Relaxed structures from a DFT study of these cases:
- a Si vacancy with added 2 H near the interface of Si2N2O on Si(001)
- a Si vacancy near the interface of Si2N2O on Si(001)

They can include metastable forms and reference structures, such as a clean host or a free molecule. Learned potentials proposed many of the starting structures, and made any amorphous part.

A periodic cell (H10N50O25Si160, charge +1, net moment 1 μB), relaxed in r2SCAN:
245
Lattice="11.5491 0 0 0 11.5491 0 -0.0578 0.2343 28.0609" pbc="T T T"
O 7.363 7.465 0.11
N 11.328 0.235 0.175
N 3.504 3.333 0.363
Si 9.493 3.914 0.716
Si 6.542 11.482 0.671
Si 1.386 0.335 0.891
Si 5.105 3.7 0.917
Si 5.899 7.624 0.868
Si 1.372 7.769 0.91
Si 9.704 0.1 0.985
Si 10.486 7.807 0.986
Si 2.079 4.025 1.14
Si 1.909 9.81 2.031
Si 5.821 1.808 2.097
Si 9.63 5.871 2.072
Si 5.971 9.64 2.093
Si 9.532 2.065 2.246
Si 5.595 5.704 2.186
Si 9.765 9.673 2.243
Si 1.68 2.087 2.408
Si 1.934 5.981 2.362
Si 7.655 5.81 3.437
Si 3.909 9.755 3.366
Si 3.817 1.914 3.474
Si 7.631 1.986 3.581
Si 11.484 5.77 3.583
Si 7.797 9.614 3.559
Si 0.104 9.746 3.602
Si 11.367 2.039 3.733
Si 3.837 5.924 3.685
Si 3.843 0.042 4.871
Si 3.847 3.876 4.857
Si 7.683 3.934 4.885
Si 7.693 7.699 4.9
Si 0.002 7.761 4.893
Si 3.881 7.895 4.9
Si 7.709 11.577 4.897
Si 11.524 0.071 4.997
Si 11.49 3.945 5.034
Si 5.771 0.055 6.242
Si 5.757 3.936 6.236
Si 1.938 7.781 6.249
Si 1.939 0.064 6.276
Si 1.942 3.892 6.253
Si 9.557 3.932 6.319
Si 9.626 7.743 6.266
Si 5.781 7.799 6.285
Si 9.592 11.587 6.317
Si 1.94 1.991 7.625
Si 5.784 2.006 7.589
Si 9.595 1.99 7.643
Si 1.957 5.826 7.589
Si 5.75 5.839 7.622
Si 1.916 9.69 7.633
Si 5.778 9.718 7.647
Si 9.602 5.84 7.661
Si 9.591 9.662 7.654
Si 0.003 1.993 8.97
Si 3.865 2.018 8.963
Si 7.68 2.003 8.995
Si 0.028 5.81 8.951
Si 3.836 5.822 8.996
Si 7.674 5.842 8.999
Si -0.005 9.665 8.988
Si 3.842 9.7 8.999
Si 7.683 9.697 9.024
Si 3.871 0.121 10.326
Si 0.013 7.715 10.311
Si 3.839 7.75 10.327
Si 11.519 11.624 10.317
Si 7.698 0.093 10.358
Si -0.014 3.899 10.353
Si 3.848 3.898 10.38
Si 7.694 3.915 10.371
Si 7.655 7.756 10.35
Si 9.623 7.721 11.627
Si 1.932 0.104 11.667
Si 5.776 3.903 11.742
Si 5.732 7.71 11.706
Si 1.926 7.753 11.681
Si 5.778 11.628 11.71
Si 9.633 11.637 11.715
Si 1.915 3.943 11.772
Si 9.632 3.901 11.75
Si 9.631 9.644 12.944
Si 1.563 1.988 13.01
Si 1.907 9.724 12.962
Si 5.714 9.662 12.979
Si 5.865 1.986 13.097
Si 9.693 1.979 13.147
Si 5.752 5.802 13.12
Si 1.921 5.884 13.126
Si 9.582 5.859 13.058
H 4.638 1.975 13.96
Si 7.679 9.529 14.21
Si 3.788 9.701 14.328
Si 0 9.825 14.278
Si 11.492 6 14.395
Si 7.774 1.929 14.535
Si 3.849 5.811 14.516
Si 7.685 5.766 14.469
Si -0.01 2.052 14.766
H 3.339 2.856 15.621
Si 7.662 11.356 15.595
Si 7.611 7.735 15.737
Si 3.772 7.816 15.729
Si -0.02 8.005 15.679
Si 7.818 3.884 15.91
Si 0.02 4.227 15.883
Si 3.803 11.321 15.987
Si 11.439 11.475 15.952
Si 3.767 4.16 16.225
Si 9.56 8.218 16.926
Si 5.87 10.666 16.927
Si 1.842 7.89 17.113
Si 5.662 8.155 17.068
Si 9.357 11.118 17.183
Si 5.892 3.666 17.252
Si 9.732 4.419 17.34
Si 1.812 11.104 17.294
Si 1.793 4.717 17.408
O 9.288 1.007 18.009
N 1.867 9.452 18.013
N 1.652 6.359 18.078
N 9.097 9.589 18.061
N 6.086 2.192 18.273
H 10.086 3.339 18.284
O 5.316 7.248 18.428
O 1.478 3.529 18.516
Si 9.767 6.587 18.494
N 1.916 0.673 18.617
N 6.318 4.692 18.637
Si 6.155 0.495 18.745
N 8.248 7.16 19.095
Si 1.72 2.221 19.436
Si 5.503 5.972 19.439
Si 8.855 1.458 19.499
Si 6.648 3.261 19.52
Si 8.286 8.852 19.494
N 4.848 11.218 19.613
Si 3.308 0.354 19.726
Si 1.093 6.586 19.736
N 10.995 7.054 19.689
Si 1.63 9.47 19.721
N 7.502 0.478 19.885
H 7.896 6.679 19.918
O 6.799 9.389 19.928
N 3.37 2.063 19.964
N 8.249 3.017 19.975
N 4.105 5.138 20.005
O 0.05 9.673 20.048
N 2.086 7.932 20.377
O 10.132 1.169 20.451
N 2.505 10.645 20.621
Si 4.117 3.415 20.675
N 1.335 5.321 20.802
O 6.27 6.48 20.84
Si 10.823 8.421 20.751
Si 5.503 10.014 20.76
O 5.71 3.121 20.853
N 0.808 2.493 20.953
N 9.201 8.793 20.963
Si 2.997 5.477 21.257
N 4.72 8.591 21.439
Si 7.493 0.34 21.605
Si 10.846 2.069 21.605
Si 8.435 3.272 21.695
O 10.047 3.5 21.794
Si 1.337 3.906 21.803
Si 3.071 8.138 21.834
N 3.055 3.881 21.886
N 6.024 11.139 21.994
H 7.692 4.446 22.127
Si 5.901 7.455 22.12
O -0.032 8.225 22.208
Si 2.417 10.788 22.298
N 8.713 10.983 22.352
N 8.038 1.776 22.497
N 3.05 6.585 22.531
Si 8.668 9.301 22.508
O 3.61 0.201 22.709
N 7.149 8.492 22.763
O 1.067 11.422 22.863
N 2.6 9.272 23.011
Si 5.128 0.332 23.223
N 10.749 1.428 23.227
Si 9.135 0.722 23.423
N 5.17 2.043 23.388
H 6.051 2.538 23.437
N 0.803 4.263 23.448
N 5.378 6.387 23.471
H 6.751 8.842 23.636
Si 11.093 8.088 23.769
Si 0.81 1.09 23.904
O 7.944 6.071 23.863
N 10.534 6.506 23.942
N 9.719 9.127 23.937
N 2.199 2.127 23.967
Si 3.773 5.975 24.004
Si 3.874 2.611 24.308
Si 11.315 5.109 24.432
N 3.493 4.317 24.451
Si 6.527 5.97 24.615
Si 1.888 3.679 24.679
Si 2.197 9.374 24.667
Si 9.207 5.95 24.822
N 5.394 11.356 24.817
N 0.877 8.232 24.863
N 8.512 11.571 24.916
N 9.868 4.359 25.016
H 1.795 10.714 24.975
H 5.209 10.409 25.121
O 6.554 4.466 25.222
Si 9.195 10.04 25.299
N 3.207 6.791 25.416
O 0.565 0.721 25.465
O 6.432 7.111 25.782
O 3.461 9.303 25.757
N 0.667 5.542 25.882
Si 1.51 6.991 25.883
N 4.126 2.078 25.974
Si 5.411 0.97 26.075
O 8.067 9.199 26.13
N 6.855 1.955 26.152
O 8.917 6.691 26.241
N 9.788 1.744 26.329
N 1.629 3.244 26.344
O 10.407 10.497 26.295
Si 8.252 0.986 26.375
Si 9.758 3.439 26.445
Si 10.973 0.484 26.551
Si 6.871 3.624 26.598
Si 7.698 7.705 26.61
Si 3.555 7.945 26.659
Si 2.941 2.435 27.148
Si 0.794 4.426 27.262
N 8.365 3.887 27.366
N 1.994 7.673 27.4
O 5.446 11.648 27.461
O 5.778 4.246 27.574
H 10.032 8.179 27.633
N 10.785 3.987 27.697
O 4.719 8.017 27.742
O 2.41 1.013 27.789
N 8.142 0.289 28.01

A periodic cell (H10N50O25Si160, charge +1, net moment 1 μB), relaxed in r2SCAN:
245
Lattice="11.5491 0 0 0 11.5491 0 -0.0578 0.2343 28.0609" pbc="T T T"
O 7.361 7.461 0.111
N 11.328 0.233 0.175
N 3.503 3.331 0.362
Si 9.491 3.913 0.715
Si 6.541 11.48 0.672
Si 1.385 0.333 0.891
Si 5.104 3.698 0.917
Si 5.897 7.622 0.868
Si 1.37 7.767 0.909
Si 9.702 0.099 0.985
Si 10.484 7.807 0.984
Si 2.079 4.024 1.139
Si 1.909 9.809 2.028
Si 5.821 1.808 2.097
Si 9.628 5.872 2.07
Si 5.97 9.64 2.092
Si 9.531 2.065 2.245
Si 5.593 5.703 2.185
Si 9.764 9.673 2.242
Si 1.679 2.087 2.407
Si 1.932 5.981 2.361
Si 7.654 5.812 3.436
Si 3.908 9.757 3.364
Si 3.817 1.916 3.473
Si 7.631 1.988 3.581
Si 11.482 5.772 3.582
Si 7.796 9.616 3.558
Si 0.105 9.748 3.598
Si 11.367 2.041 3.731
Si 3.836 5.926 3.684
Si 3.843 0.044 4.869
Si 3.847 3.878 4.855
Si 7.684 3.937 4.883
Si 7.692 7.702 4.898
Si 0.002 7.765 4.889
Si 3.88 7.898 4.898
Si 7.71 11.579 4.895
Si 11.525 0.073 4.994
Si 11.49 3.948 5.033
Si 5.772 0.058 6.239
Si 5.758 3.94 6.234
Si 1.937 7.785 6.246
Si 1.94 0.068 6.273
Si 1.942 3.896 6.251
Si 9.557 3.936 6.317
Si 9.627 7.75 6.261
Si 5.78 7.803 6.282
Si 9.594 11.591 6.313
Si 1.941 1.995 7.622
Si 5.786 2.01 7.585
Si 9.598 1.993 7.639
Si 1.957 5.831 7.586
Si 5.751 5.845 7.618
Si 1.915 9.695 7.63
Si 5.778 9.723 7.645
Si 9.605 5.849 7.654
Si 9.592 9.668 7.652
Si 0.028 5.818 8.947
Si 0.005 1.997 8.967
Si 3.867 2.023 8.959
Si 7.683 2.007 8.99
Si 3.836 5.829 8.992
Si 7.679 5.855 8.99
Si -0.005 9.671 8.986
Si 3.842 9.706 8.996
Si 7.684 9.705 9.022
Si 3.871 0.127 10.323
Si -0.013 3.905 10.347
Si 0.012 7.722 10.31
Si 3.839 7.757 10.324
Si 7.655 7.765 10.347
Si 11.521 11.63 10.317
Si 7.698 0.101 10.358
Si 3.853 3.905 10.372
Si 7.707 3.927 10.355
Si 9.623 7.726 11.626
Si 1.934 0.116 11.669
Si 5.792 3.921 11.717
Si 9.634 3.904 11.747
Si 5.732 7.725 11.703
Si 1.926 7.766 11.679
Si 5.775 11.639 11.71
Si 9.634 11.64 11.714
Si 1.917 3.955 11.761
Si 9.63 9.647 12.945
Si 1.564 2.008 13.004
Si 1.907 9.735 12.965
Si 5.712 9.675 12.983
Si 5.872 2.015 13.074
Si 9.692 1.98 13.148
Si 5.761 5.812 13.107
Si 1.918 5.892 13.117
Si 9.582 5.861 13.055
H 4.628 2.076 13.903
Si 7.678 9.531 14.211
Si 3.787 9.707 14.335
Si -0.001 9.826 14.28
Si 11.493 6 14.392
Si 7.766 1.929 14.532
Si 3.854 5.811 14.494
Si 7.686 5.768 14.465
Si -0.006 2.05 14.765
H 3.83 1.181 15.565
Si 7.651 11.354 15.599
Si 7.607 7.732 15.737
Si 3.767 7.811 15.728
Si -0.022 8.003 15.677
Si 7.814 3.884 15.904
Si 0.016 4.224 15.878
Si 3.796 11.312 16.029
Si 11.439 11.471 15.957
Si 3.803 4.238 16.239
Si 9.557 8.215 16.926
Si 5.874 10.64 16.946
Si 1.835 7.873 17.115
Si 5.659 8.144 17.069
Si 5.895 3.66 17.248
Si 9.352 11.115 17.182
Si 9.727 4.418 17.336
Si 1.811 11.078 17.306
Si 1.79 4.7 17.397
O 9.284 1.004 18.01
N 1.86 9.429 18.019
N 1.639 6.344 18.076
N 9.094 9.587 18.061
N 6.083 2.183 18.269
H 10.081 3.335 18.277
O 5.317 7.244 18.433
O 1.485 3.516 18.509
Si 9.764 6.583 18.494
N 1.913 0.661 18.621
N 6.319 4.682 18.641
Si 6.154 0.486 18.749
N 8.245 7.157 19.094
Si 1.719 2.21 19.436
Si 5.502 5.964 19.439
Si 8.853 1.451 19.501
Si 6.645 3.25 19.521
Si 8.285 8.848 19.496
N 4.847 11.21 19.617
Si 3.305 0.343 19.729
Si 1.088 6.573 19.736
N 10.991 7.044 19.692
Si 1.627 9.455 19.724
N 7.5 0.472 19.888
H 7.893 6.676 19.918
O 6.799 9.383 19.933
N 3.367 2.052 19.966
N 8.246 3.01 19.976
N 4.104 5.129 20.006
O 0.048 9.663 20.053
N 2.083 7.918 20.379
O 10.13 1.161 20.453
N 2.504 10.632 20.622
Si 4.115 3.405 20.677
N 1.333 5.309 20.801
O 6.268 6.471 20.84
Si 10.82 8.412 20.754
Si 5.501 10.005 20.764
O 5.707 3.107 20.853
N 0.806 2.485 20.951
N 9.2 8.787 20.964
Si 2.995 5.467 21.257
N 4.717 8.582 21.441
Si 7.49 0.333 21.608
Si 10.844 2.062 21.605
Si 8.433 3.265 21.695
O 10.044 3.493 21.793
Si 1.336 3.896 21.804
Si 3.069 8.128 21.835
N 3.054 3.872 21.887
N 6.022 11.132 21.997
H 7.689 4.439 22.128
Si 5.9 7.447 22.12
O -0.034 8.216 22.21
Si 2.415 10.779 22.298
N 8.71 10.977 22.354
N 8.036 1.77 22.499
N 3.047 6.576 22.532
Si 8.666 9.294 22.509
O 3.607 0.192 22.712
N 7.147 8.483 22.764
O 1.065 11.416 22.862
N 2.597 9.263 23.012
Si 5.125 0.325 23.225
N 10.748 1.422 23.227
Si 9.133 0.716 23.424
N 5.167 2.037 23.389
H 6.047 2.531 23.439
N 0.8 4.255 23.448
N 5.376 6.38 23.472
H 6.751 8.829 23.64
Si 11.091 8.082 23.771
Si 0.808 1.084 23.903
O 7.943 6.065 23.864
N 10.531 6.5 23.943
N 9.717 9.122 23.938
N 2.196 2.121 23.968
Si 3.771 5.969 24.005
Si 3.871 2.605 24.308
Si 11.313 5.102 24.431
N 3.49 4.311 24.452
Si 6.524 5.964 24.616
Si 1.885 3.674 24.68
Si 2.194 9.368 24.667
Si 9.205 5.944 24.824
N 5.392 11.351 24.819
N 0.874 8.227 24.866
N 8.511 11.566 24.917
N 9.866 4.353 25.017
H 1.792 10.708 24.971
H 5.212 10.403 25.124
O 6.551 4.46 25.222
Si 9.193 10.036 25.301
N 3.206 6.787 25.416
O 0.563 0.715 25.465
O 6.43 7.104 25.783
O 3.457 9.299 25.758
N 0.668 5.534 25.879
Si 1.51 6.985 25.883
N 4.125 2.074 25.975
Si 5.409 0.966 26.076
O 8.064 9.194 26.13
N 6.853 1.95 26.153
O 8.915 6.686 26.242
N 9.787 1.74 26.33
N 1.627 3.237 26.346
O 10.404 10.492 26.298
Si 8.251 0.983 26.376
Si 9.756 3.435 26.446
Si 10.971 0.479 26.551
Si 6.869 3.62 26.599
Si 7.696 7.7 26.61
Si 3.553 7.94 26.66
Si 2.94 2.431 27.149
Si 0.792 4.421 27.262
N 8.363 3.883 27.367
N 1.992 7.667 27.4
O 5.444 11.645 27.463
O 5.777 4.245 27.574
H 10.03 8.18 27.631
N 10.783 3.984 27.697
O 4.718 8.015 27.742
O 2.411 1.009 27.791
N 8.14 0.287 28.011

A periodic cell (H10N50O25Si160, charge +1, net moment 1 μB), relaxed in r2SCAN:
245
Lattice="11.5491 0 0 0 11.5491 0 -0.0578 0.2343 28.0609" pbc="T T T"
O 7.353 7.47 0.105
N 11.326 0.235 0.173
N 3.499 3.329 0.361
Si 9.491 3.915 0.718
Si 6.537 11.482 0.672
Si 1.384 0.332 0.891
Si 5.1 3.697 0.921
Si 5.889 7.627 0.867
Si 1.368 7.767 0.91
Si 9.701 0.096 0.99
Si 10.482 7.801 0.993
Si 2.075 4.021 1.142
Si 1.905 9.805 2.038
Si 5.818 1.804 2.102
Si 9.627 5.864 2.083
Si 5.971 9.636 2.104
Si 9.53 2.06 2.249
Si 5.589 5.702 2.187
Si 9.762 9.666 2.253
Si 1.677 2.08 2.41
Si 1.931 5.977 2.363
Si 7.65 5.797 3.447
Si 3.905 9.743 3.379
Si 3.813 1.903 3.481
Si 7.63 1.973 3.59
Si 11.484 5.759 3.592
Si 7.797 9.598 3.579
Si 0.102 9.735 3.615
Si 11.366 2.028 3.739
Si 3.832 5.912 3.691
Si 3.842 3.862 4.866
Si 7.681 3.918 4.898
Si 0.003 7.745 4.909
Si 7.697 7.675 4.923
Si 3.876 7.877 4.916
Si 3.839 11.58 4.883
Si 7.712 11.565 4.915
Si 11.524 0.062 5.01
Si 11.49 3.932 5.044
Si 5.751 3.913 6.247
Si 1.94 3.869 6.269
Si 9.558 3.912 6.333
Si 9.635 7.708 6.297
Si 1.935 7.755 6.273
Si 5.776 7.773 6.303
Si 1.938 11.599 6.294
Si 5.768 11.588 6.255
Si 9.597 11.576 6.338
Si 5.773 1.987 7.608
Si 1.957 5.792 7.618
Si 5.744 5.809 7.642
Si 1.91 9.671 7.648
Si 1.939 1.973 7.654
Si 9.61 1.98 7.671
Si 9.632 5.798 7.705
Si 9.599 9.639 7.666
Si 5.771 9.697 7.658
Si 0.011 1.969 9.015
Si 3.862 1.991 8.998
Si 7.676 1.998 9.001
Si 0.059 5.719 9.024
Si 3.832 5.77 9.029
Si 7.676 5.822 9.007
Si -0.007 9.642 9.011
Si 3.836 9.678 9.015
Si 7.682 9.688 9.025
Si 0.02 7.669 10.312
Si 3.83 7.715 10.33
Si 7.655 7.746 10.346
Si 3.832 0.087 10.358
Si 7.695 0.09 10.357
Si 3.837 3.852 10.447
Si 7.712 3.903 10.389
Si -0.015 11.594 10.351
Si 0.096 3.812 10.496
Si 9.626 7.693 11.616
Si 1.921 7.654 11.689
Si 5.729 7.71 11.698
Si 1.902 11.61 11.718
Si 5.764 11.644 11.703
Si 9.618 11.636 11.713
Si 5.782 3.897 11.762
Si 9.647 3.874 11.761
Si 2.019 3.721 11.995
Si 1.91 9.637 12.93
Si 9.642 9.627 12.908
Si 5.705 9.679 12.954
Si 5.83 1.984 13.103
Si 5.762 5.816 13.119
Si 9.604 5.841 13.058
Si 9.669 1.969 13.164
Si 1.953 5.8 13.155
Si 1.955 1.668 13.478
Si 7.685 9.503 14.157
Si -0.007 9.805 14.259
Si 3.786 9.813 14.312
Si 11.51 5.971 14.404
Si 7.735 1.981 14.505
Si 7.698 5.754 14.455
Si 3.881 5.937 14.536
Si 11.48 2.015 14.722
Si 3.166 0.302 15.32
H 3.367 3.053 15.487
Si 7.615 11.378 15.471
Si 7.635 7.727 15.713
Si -0.018 7.996 15.664
Si 3.792 7.955 15.738
H 4.342 1.008 15.926
Si 7.823 3.895 15.923
Si 0.018 4.185 15.879
Si 11.256 11.472 15.919
Si 3.796 4.276 16.223
Si 9.569 8.192 16.93
Si 6.247 10.525 17.039
Si 1.848 7.947 17.089
Si 5.702 8.133 17.078
Si 5.893 3.689 17.242
Si 9.25 11.084 17.2
Si 1.659 11.191 17.213
Si 9.749 4.403 17.347
Si 1.789 4.758 17.381
O 9.238 0.981 18.006
N 1.882 9.547 17.953
N 1.654 6.407 18.054
N 9.064 9.555 18.072
N 6.083 2.192 18.253
H 10.08 3.316 18.294
O 5.322 7.237 18.422
N 1.913 0.727 18.548
O 1.498 3.585 18.513
Si 9.763 6.569 18.505
N 6.323 4.693 18.641
Si 6.173 0.518 18.755
N 8.244 7.133 19.12
Si 1.715 2.262 19.41
Si 5.509 5.968 19.445
Si 8.849 1.466 19.502
Si 6.642 3.259 19.513
Si 8.275 8.823 19.512
N 4.839 11.224 19.545
Si 3.294 0.377 19.664
Si 1.097 6.616 19.712
N 10.993 7.067 19.683
Si 1.628 9.516 19.671
N 7.494 0.497 19.902
N 3.361 2.076 19.942
H 7.909 6.647 19.947
O 6.792 9.397 19.913
N 8.241 3.022 19.973
N 4.106 5.144 19.997
O 0.043 9.686 20.004
N 2.086 7.975 20.334
O 10.134 1.178 20.439
N 2.49 10.691 20.582
Si 4.107 3.422 20.666
Si 10.826 8.439 20.737
Si 5.488 10.028 20.736
O 5.699 3.114 20.84
N 1.336 5.353 20.784
O 6.262 6.491 20.843
N 0.796 2.523 20.927
N 9.202 8.804 20.965
Si 2.997 5.49 21.244
N 4.712 8.607 21.416
Si 7.478 0.355 21.616
Si 10.843 2.085 21.594
Si 8.425 3.281 21.694
O 10.036 3.512 21.784
Si 1.325 3.933 21.786
Si 3.061 8.16 21.805
N 3.043 3.894 21.87
N 5.995 11.16 21.967
H 7.679 4.458 22.117
Si 5.89 7.471 22.118
O -0.029 8.252 22.194
Si 2.403 10.817 22.266
N 8.695 10.995 22.355
N 8.028 1.79 22.501
N 3.05 6.609 22.509
Si 8.663 9.313 22.509
O 3.593 0.225 22.694
N 7.139 8.509 22.755
O 1.054 11.448 22.836
N 2.588 9.298 22.976
Si 5.108 0.35 23.211
N 10.741 1.444 23.217
Si 9.129 0.736 23.426
N 5.156 2.061 23.376
N 0.795 4.281 23.431
H 6.04 2.546 23.453
N 5.37 6.403 23.466
H 6.748 8.852 23.634
Si 11.091 8.101 23.756
Si 0.803 1.105 23.896
O 7.935 6.081 23.855
N 10.526 6.521 23.93
N 9.717 9.14 23.93
N 2.187 2.145 23.959
Si 3.764 5.993 23.993
Si 3.862 2.624 24.305
N 3.483 4.334 24.437
Si 11.308 5.122 24.421
Si 6.519 5.981 24.612
Si 2.196 9.388 24.64
Si 1.877 3.7 24.674
Si 9.2 5.962 24.813
N 0.88 8.242 24.842
N 5.389 11.37 24.8
H 1.792 10.728 24.943
N 8.511 11.582 24.916
N 9.863 4.372 25.009
H 5.214 10.42 25.102
O 6.545 4.478 25.221
Si 9.193 10.05 25.298
N 3.203 6.807 25.405
O 0.556 0.726 25.454
O 3.456 9.315 25.733
O 6.425 7.125 25.774
N 0.673 5.546 25.866
Si 1.508 7.003 25.873
N 4.12 2.084 25.967
Si 5.408 0.978 26.07
N 6.852 1.963 26.145
O 8.062 9.207 26.122
O 8.909 6.701 26.232
N 9.787 1.755 26.326
N 1.626 3.251 26.338
O 10.406 10.503 26.291
Si 8.25 0.996 26.38
Si 9.753 3.451 26.44
Si 10.971 0.492 26.55
Si 6.866 3.632 26.598
Si 7.691 7.715 26.607
Si 3.549 7.962 26.651
Si 2.934 2.437 27.145
Si 0.792 4.433 27.26
N 8.361 3.894 27.363
N 1.987 7.687 27.39
O 5.448 11.65 27.452
O 5.771 4.245 27.575
H 10.023 8.175 27.641
N 10.78 4.002 27.689
O 4.713 8.034 27.735
O 2.401 1.013 27.78
N 8.139 0.292 28.009

A periodic cell (H10N50O25Si160, charge +2), relaxed in r2SCAN:
245
Lattice="11.5491 0 0 0 11.5491 0 -0.0578 0.2343 28.0609" pbc="T T T"
O 7.363 7.465 0.114
N 11.327 0.237 0.179
N 3.502 3.333 0.366
Si 9.49 3.916 0.714
Si 6.542 11.481 0.671
Si 1.384 0.334 0.892
Si 5.103 3.7 0.915
Si 5.899 7.625 0.869
Si 1.37 7.771 0.911
Si 9.702 0.101 0.987
Si 10.484 7.809 0.984
Si 2.078 4.026 1.142
Si 1.907 9.81 2.032
Si 5.819 1.808 2.095
Si 9.627 5.873 2.07
Si 5.97 9.641 2.096
Si 9.53 2.068 2.245
Si 5.594 5.704 2.184
Si 9.763 9.672 2.243
Si 1.679 2.088 2.408
Si 1.932 5.982 2.361
Si 7.653 5.81 3.433
Si 3.907 9.755 3.364
Si 3.816 1.912 3.47
Si 7.628 1.986 3.577
Si 11.48 5.769 3.58
Si 7.796 9.615 3.558
Si 0.102 9.745 3.601
Si 11.365 2.038 3.73
Si 3.836 5.924 3.682
Si 3.841 0.042 4.868
Si 3.845 3.874 4.851
Si 7.68 3.933 4.879
Si 7.692 7.697 4.897
Si 0 7.759 4.889
Si 3.879 7.894 4.896
Si 7.708 11.577 4.894
Si 11.521 0.071 4.994
Si 11.489 3.944 5.03
Si 5.769 0.056 6.236
Si 1.941 3.891 6.246
Si 5.755 3.935 6.23
Si 1.936 7.779 6.242
Si 1.937 0.064 6.27
Si 9.555 3.929 6.31
Si 9.624 7.74 6.261
Si 5.779 7.798 6.279
Si 9.59 11.588 6.312
Si 1.938 1.991 7.618
Si 5.781 2.006 7.582
Si 9.593 1.991 7.637
Si 1.955 5.825 7.58
Si 5.749 5.838 7.614
Si 1.913 9.689 7.624
Si 5.777 9.717 7.639
Si 9.59 9.661 7.645
Si 9.598 5.834 7.653
Si 0.025 5.809 8.939
Si 0.001 1.997 8.962
Si 3.862 2.019 8.956
Si 7.676 2.004 8.989
Si 3.833 5.82 8.986
Si 7.671 5.831 8.992
Si -0.007 9.667 8.979
Si 3.841 9.699 8.987
Si 7.683 9.694 9.013
Si 3.868 0.118 10.313
Si 7.703 0.091 10.344
Si -0.019 3.903 10.344
Si 0.01 7.714 10.296
Si 3.838 7.75 10.313
Si 7.663 7.75 10.332
Si 11.516 11.628 10.303
Si 3.842 3.898 10.372
Si 7.683 3.908 10.375
Si 9.624 7.718 11.618
Si 1.929 0.121 11.652
Si 5.758 3.891 11.747
Si 9.628 3.903 11.744
Si 5.739 7.69 11.68
Si 1.923 7.752 11.664
Si 5.779 11.629 11.69
Si 9.634 11.643 11.707
Si 1.911 3.949 11.763
Si 5.758 9.647 12.934
Si 9.642 9.645 12.928
Si 1.878 9.731 12.933
Si 1.58 2 13.004
Si 5.858 1.967 13.103
Si 9.696 1.983 13.14
Si 5.751 5.799 13.115
Si 1.913 5.89 13.118
Si 9.579 5.86 13.052
H 4.639 1.919 13.985
Si 7.694 9.527 14.201
Si 3.802 9.676 14.226
Si -0.003 9.826 14.282
Si 11.487 6 14.391
Si 7.777 1.944 14.525
Si 3.844 5.827 14.505
Si 7.682 5.761 14.467
Si -0.005 2.068 14.751
H 3.352 2.887 15.604
Si 7.706 11.367 15.565
Si 7.626 7.737 15.725
Si 3.761 7.834 15.75
Si -0.031 8.002 15.673
Si 7.821 3.886 15.916
Si 0.02 4.232 15.884
Si 11.435 11.495 15.935
Si 3.846 10.955 16.111
Si 3.774 4.183 16.236
Si 9.56 8.221 16.935
Si 5.989 10.656 16.968
Si 1.812 7.888 17.122
Si 5.675 8.14 17.075
Si 9.369 11.123 17.193
Si 5.898 3.674 17.26
Si 9.735 4.423 17.345
Si 1.754 11.1 17.328
Si 1.789 4.722 17.412
O 9.283 1.01 18.014
N 1.84 9.452 18.021
N 1.645 6.364 18.083
N 9.096 9.596 18.061
N 6.085 2.196 18.276
H 10.09 3.34 18.285
O 5.315 7.239 18.42
O 1.479 3.532 18.515
Si 9.766 6.589 18.504
N 1.922 0.684 18.609
N 6.323 4.697 18.643
Si 6.16 0.511 18.774
N 8.245 7.168 19.093
Si 1.72 2.233 19.446
Si 8.86 1.464 19.509
Si 6.653 3.267 19.528
Si 5.504 5.97 19.452
Si 8.286 8.857 19.505
N 4.847 11.219 19.609
Si 3.309 0.359 19.735
Si 1.09 6.587 19.748
N 10.992 7.056 19.696
Si 1.623 9.469 19.741
N 7.506 0.485 19.897
H 7.887 6.687 19.915
O 6.797 9.395 19.924
N 3.372 2.067 19.961
N 8.253 3.022 19.979
N 4.105 5.139 20.009
O 0.042 9.673 20.052
N 2.087 7.934 20.382
O 10.14 1.17 20.451
N 2.498 10.654 20.621
Si 4.119 3.416 20.684
N 1.336 5.319 20.805
O 6.272 6.488 20.841
Si 10.818 8.421 20.763
Si 5.505 10.015 20.77
O 5.712 3.122 20.855
N 0.81 2.494 20.955
N 9.198 8.795 20.97
Si 2.998 5.477 21.264
N 4.72 8.592 21.439
Si 7.496 0.345 21.619
Si 10.848 2.07 21.612
Si 8.44 3.277 21.704
O 10.052 3.502 21.794
Si 1.338 3.906 21.813
Si 3.073 8.139 21.843
N 3.056 3.882 21.89
N 6.023 11.146 21.994
H 7.695 4.453 22.13
Si 5.902 7.457 22.13
O -0.031 8.228 22.213
Si 2.417 10.794 22.303
N 8.716 10.987 22.357
N 8.043 1.781 22.503
N 3.05 6.587 22.535
Si 8.668 9.305 22.518
O 3.611 0.213 22.694
N 7.145 8.499 22.766
O 1.067 11.428 22.864
N 2.603 9.279 23.013
Si 5.125 0.34 23.225
N 10.751 1.431 23.232
Si 9.139 0.725 23.433
N 5.169 2.051 23.388
H 6.051 2.54 23.461
N 0.802 4.264 23.451
N 5.378 6.388 23.473
H 6.75 8.844 23.643
Si 11.093 8.09 23.776
Si 0.812 1.093 23.911
O 7.943 6.075 23.863
N 10.534 6.509 23.944
N 9.719 9.129 23.942
N 2.198 2.132 23.97
Si 3.774 5.977 24.011
Si 3.873 2.614 24.314
Si 11.314 5.111 24.434
N 3.492 4.321 24.455
Si 6.527 5.97 24.619
Si 1.886 3.684 24.687
Si 2.197 9.379 24.672
Si 9.206 5.952 24.824
N 5.387 11.358 24.816
N 0.879 8.235 24.866
N 8.511 11.572 24.92
N 9.867 4.36 25.016
H 1.796 10.72 24.973
H 5.206 10.41 25.118
O 6.553 4.465 25.22
Si 9.194 10.041 25.307
N 3.209 6.796 25.419
O 0.566 0.722 25.47
O 6.43 7.11 25.785
O 3.46 9.308 25.76
N 0.673 5.539 25.88
Si 1.512 6.992 25.886
N 4.125 2.079 25.978
Si 5.409 0.97 26.078
O 8.064 9.199 26.132
N 6.853 1.954 26.153
O 8.916 6.692 26.243
N 9.787 1.745 26.33
N 1.627 3.242 26.349
O 10.406 10.498 26.3
Si 8.251 0.989 26.379
Si 9.756 3.441 26.445
Si 10.972 0.485 26.555
Si 6.869 3.625 26.598
Si 7.697 7.705 26.613
Si 3.556 7.949 26.663
Si 2.939 2.434 27.151
Si 0.792 4.426 27.264
N 8.363 3.887 27.366
N 1.994 7.674 27.403
O 5.446 11.644 27.461
O 5.775 4.248 27.573
H 10.031 8.181 27.631
N 10.782 3.99 27.697
O 4.72 8.024 27.745
O 2.411 1.011 27.793
N 8.141 0.29 28.013
